Calculated properties

Q: What does r2SCAN give for the Zr-Be-Hg compound ZrBeHg [Cmcm]?
A: The field gradient Vzz (Hg) is -24.2 ×10²¹ V/m², the field gradient's asymmetry (Hg) is 0.14, the quadrupole coupling size (Hg) is 226 MHz and the highest NQR line (Hg) is 114 MHz.

Task: estimate the r2SCAN result for the Sr-Au-Sn compound SrAu<sub>2</sub>Sn<sub>2</sub> [I4/mmm].
Answer: field gradient Vzz (Au) -12.0 ×10²¹ V/m² and field gradient's asymmetry (Au) 0.00

Task: estimate the r2SCAN+U result for HgFeF<sub>6</sub> (mercury iron fluoride) [P-1].
Answer: field gradient Vzz (Hg) -32.6 ×10²¹ V/m², field gradient's asymmetry (Hg) 0.21, quadrupole coupling size (Hg) 305 MHz, highest NQR line (Hg) 154 MHz, field gradient Vzz (Fe) -0.63 ×10²¹ V/m² and field gradient's asymmetry (Fe) 0.66

Q: What does r2SCAN+U give for T′-type La<sub>3</sub>Ni<sub>2</sub>O<sub>6</sub>?
A: The field gradient Vzz (Ni) is 9.03 ×10²¹ V/m², the field gradient's asymmetry (Ni) is 0.00, the quadrupole coupling size (Ni) is 35.4 MHz and the highest NQR line (Ni) is 17.7 MHz.

Q: What does r2SCAN give for the Ba-Rh-Pd-Pt compound Ba<sub>8</sub>RhPd<sub>2</sub>Pt [Cmmm]?
A: The field gradient Vzz (Pt) is -9.10 ×10²¹ V/m² and the field gradient's asymmetry (Pt) is 0.50.

Q: What does r2SCAN give for Na<sub>6</sub>OsO<sub>6</sub> (sodium osmium oxide) [R-3]?
A: The field gradient Vzz (Os) is -21.1 ×10²¹ V/m² and the field gradient's asymmetry (Os) is 0.06.

Q: What does r2SCAN give for the Hf-Pd-Pt compound HfPd<sub>2</sub>Pt [Cmcm]?
A: The field gradient Vzz (Pt) is 19.5 ×10²¹ V/m² and the field gradient's asymmetry (Pt) is 0.26.

Q: What does r2SCAN give for the Cr-Fe-Ru-Ga compound CrFeRuGa [Imm2]?
A: The field gradient Vzz (Ru) is 3.55 ×10²¹ V/m², the field gradient's asymmetry (Ru) is 0.32, the quadrupole coupling size (Ru) is 39.5 MHz, the highest NQR line (Ru) is 11.6 MHz, the field gradient Vzz (Ga) is -2.11 ×10²¹ V/m² and the field gradient's asymmetry (Ga) is 0.73.

Q: What does r2SCAN give for La4AuZn [Pnma]?
A: The field gradient Vzz (Au) is -23.6 ×10²¹ V/m², the field gradient's asymmetry (Au) is 0.15, the quadrupole coupling size (Au) is 312 MHz and the highest NQR line (Au) is 157 MHz.

Q: What does r2SCAN give for Rb<sub>2</sub>K<sub>2</sub>IrO<sub>4</sub> (rubidium potassium iridium oxide) [C2/m]?
A: The field gradient Vzz (Ir) is 54.5 ×10²¹ V/m², the field gradient's asymmetry (Ir) is 0.01, the quadrupole coupling size (Ir) is 1075 MHz and the highest NQR line (Ir) is 537 MHz.

Q: What does r2SCAN+rVV10 give for SrAuVTe<sub>3</sub> (strontium gold vanadium telluride) [P2<sub>1</sub>/m]?
A: The field gradient Vzz (Au) is 8.94 ×10²¹ V/m² and the field gradient's asymmetry (Au) is 0.62.

Task: estimate the r2SCAN result for CaTiVIr2 [I-4m2].
Answer: field gradient Vzz (Ir) -28.0 ×10²¹ V/m², field gradient's asymmetry (Ir) 0.24, quadrupole coupling size (Ir) 552 MHz and highest NQR line (Ir) 279 MHz

Q: What does r2SCAN give for the Ca-Pt-Au compound Ca<sub>8</sub>Pt<sub>2</sub>Au<sub>3</sub> [Cmmm]?
A: The field gradient Vzz (Pt) is -4.73 ×10²¹ V/m² and the field gradient's asymmetry (Pt) is 0.08.

Task: estimate the r2SCAN result for ordered K<sub>0.5</sub>Li<sub>0.5</sub>HgF<sub>4</sub> [P-1].
Answer: field gradient Vzz (Hg) 23.7 ×10²¹ V/m², field gradient's asymmetry (Hg) 0.32, quadrupole coupling size (Hg) 222 MHz and highest NQR line (Hg) 113 MHz

Task: estimate the r2SCAN result for the Y-Sc-Ir compound YScIr<sub>2</sub> [P4/mmm].
Answer: field gradient Vzz (Ir) 7.38 ×10²¹ V/m², field gradient's asymmetry (Ir) 0.00, quadrupole coupling size (Ir) 146 MHz and highest NQR line (Ir) 72.8 MHz

Q: What does r2SCAN give for the La-Y-Mg compound La<sub>3</sub>YMg [C2/m]?
A: The field gradient Vzz (Y) is -1.19 ×10²¹ V/m², the field gradient's asymmetry (Y) is 0.23, the field gradient Vzz (Mg) is 0.37 ×10²¹ V/m², the field gradient's asymmetry (Mg) is 0.54, the quadrupole coupling size (Mg) is 1.79 MHz and the highest NQR line (Mg) is 0.511 MHz.